Calculated properties

formula  symmetry  system  method  remark  result
Al4PAsSb2  Cm  (010) surface, 10.4 Å film  GGA-PBEsol  -  E_vac − E_CBM 4.57 eV
(100) Ti₄Fe surface  No. 87  14.1 Å thick film  r²SCAN  -  electronic DOS in a window of about ±0.2 eV centered on the Fermi energy 1.081 states/eV per atom
KTlI2  R-3m  (11-20) surface, 7.4 Å film  HSEsol  -  ionization energy 5.57 eV
Ti₃TaNb₂Ru₆  No. 164  neutral Ti-on-Nb antisite, 36-atom supercell  r²SCAN  -  electronic DOS in a window of about ±0.4 eV centered on the Fermi energy 0.975 states/eV per atom
BaNiSi  Cmce  (001) surface, 3.8 Å film  MACE-MPA-0 (machine-learned potential)  -  surface energy 0.99 J/m2
Y₃GaSe₂  No. 71  -  GGA-PBEsol  -  heat of formation -1.50 eV atom⁻¹
GaBAs₂  No. 156  Cd dopant on a Ga site, 1/9 substitution  HSE  doubtful: the k-points may have missed a band edge, or a crossing of bands  calculated widest band gap in the vicinity of the Fermi level 0.617 eV
MgCr₅Se₈  No. 216  -  PBEsol+DMFT  -  calculated energy gap 0.00 eV
Sc₃Cd₂InO₈  No. 8  neutral O monovacancy (site 8 of 8), 28-atom supercell  DD-PBE0  -  calculated widest band gap in the vicinity of the Fermi level 3.382 eV; calculated gap between the highest occupied and lowest unoccupied levels 3.382 eV
Mg₄NiO₅  No. 12  -  HISS  -  calculated energy gap 6.44 eV
GeSi₂  No. 115  -  GGA-PBEsol  -  calculated widest band gap in the vicinity of the Fermi level 0.370 eV; calculated gap between the highest occupied and lowest unoccupied levels 0.370 eV
Ba₃Ta₄O₁₂  No. 229  Sb dopant on a Ta site, 1/8 substitution  HSE  -  ΔE_sub 4.97 eV
Hg2Zn2SeTe3  P-4m2  -  DFT-LDA  -  calculated gap between the highest occupied and lowest unoccupied levels 0.000 eV
CdI2  -  sheet  HSE12  -  calculated widest band gap in the vicinity of the Fermi level 3.799 eV; calculated gap between the highest occupied and lowest unoccupied levels 3.799 eV
LaAg3Al2  P6/mmm  Au substituting for Ag, 16.7% Au  r²SCAN  -  electronic DOS in a window of about ±0.4 eV centered on the Fermi energy 0.500 states/eV per atom
Sc₄Ir₂Pt  No. 166  -  r²SCAN  -  cell parameter a 4.544 Å; lattice parameter c 22.19 Å
chalcopyrite zinc silicon diarsenide  -  Sn dopant on a Si site, 1/8 substitution  r²SCAN  -  cell parameter a 5.643 Å; lattice parameter c 11.03 Å; average of the 4 shortest interatomic distances from the doping site 2.577 Å; relative change in volume per atom 2.124 %
Ba3TaN3  Cmcm  -  PET-MAD-S 1.6+D3(BJ) (machine-learned potential)  -  atomic volume 22.8 Å3/atom
AgAsO₃  No. 12  -  TASK  doubtful  mh* (harmonic average over directions) 1.108 m0
(100) ScAlGe surface  No. 129  7.7 Å thick film  HISS  -  workfunction 3.87 eV
Rb₂PdBr₂ClI  No. 38  -  HSE  -  elastic-constant Debye temperature TD 121.1 K
Cd₈La₂LiZn  No. 25  -  MS-B86bl  doubtful: it includes the strain energy of another functional's geometry  heat of formation -0.26 eV atom⁻¹
LaGa3Al  I4mm  (100) surface, 9.0 Å film  HSEsol  -  electronic DOS in a window of about ±0.2 eV centered on the Fermi energy 0.253 states/eV per atom
TeI4  P-1  Se substituting for Te, 1 in 6  HSE06+D3(BJ)  -  calculated widest band gap in the vicinity of the Fermi level 1.722 eV; calculated gap between the highest occupied and lowest unoccupied levels 1.722 eV